First-principles data

Br4InOW (space group C2/m), -3% biaxial strain parallel to (100) by rev-vdW-DF2 -> near-Fermi-level density of states (DOS, window half-width ≈ 0.2 eV) 0.796 states/eV per atom, ⟨σ_∥⟩ (tension positive) -5.201 GPa
Ca4NiPd3Zn2 (space group C2) by PET-OMat-S (machine-learned potential) -> atomic volume 21 Å³ per atom
Ir6TaTi (space group P-6m2) by DFT-r2SCAN -> atomic volume 15 Å³ per atom
N2ScY (space group C2/m) by DFT-PBEsol -> relative energy E_rel (reference: C2 ordering) -0.229 meV atom⁻¹
Al2In3N2Sb3 (space group R3m) by MACE-MPA-0 (machine-learned potential) -> compression modulus 56 GPa
FeRu5Si4 (space group P4/mmm) by DFT-PBEsol (remark: not the ground state) -> spin polarization near E_F -6.04 %, Hill-averaged shear modulus G_H 109.7 GPa, aggregate Young's modulus Y (VRH) 289.3 GPa, elastic stiffness c11 476.1 GPa, elastic stiffness c12 157.2 GPa, elastic stiffness c13 170.8 GPa
HIMnO (space group Cmc21) by SOGGA11 -> computed band gap 1.8 eV
SrMgSCl2 (space group P2/m) by rev-vdW-DF2 -> computed smallest valence-to-conduction band gap at the same k-point 2.904 eV
C12H14Ru (space group P212121), 3 GPa by HSE06+D3(BJ) (remark: without LO-TO splitting) -> top zone-centre optical mode 3262 cm^-1
Pb3BeSSe3 (space group Cm) by SG4 -> harmonic mean of the directional hole effective masses 0.494 m₀
V3As2 (space group P4/m), -3% biaxial strain in the (110) plane by DFT-PBEsol -> lattice constant c 3.152 angstrom, D_calc 7.391 g/cm3, average nearest-neighbor distance 2.422 angstrom, shortest center-to-vertex distance in the As coordination polyhedron 2.365 angstrom, longest As–neighbour distance in the first coordination sphere 2.720 angstrom, strain perpendicular to the (110) plane 2.462 %; vs expt.: unstrained V3As2 (P4/m): a = 9.413, c = 3.336 Å (single crystal, X-ray diffraction)
CoIr7Ru4 (space group C2), under uniaxial strain of -1.2% in the [010] direction by DFT-r2SCAN -> atomic volume 14 Å³ per atom